Simulation summary

1. PdAgSn6 in R-3, no. 148: DFT (r2SCAN) ΔE_f 0.03 eV atom⁻¹
2. C5H5NS3 in P-1, no. 2: DFT-LDA (remark: doubtful: it includes the strain energy of another functional's geometry) ΔE_f 0.00 eV atom⁻¹
3. Cu2CdIn2Se5 in Cm, no. 8: DFT (PBEsol) ΔE_f -0.43 eV atom⁻¹
4. Ti2CoAl3 in P63/mmc, no. 194: DFT (r2SCAN) ΔE_f -0.48 eV atom⁻¹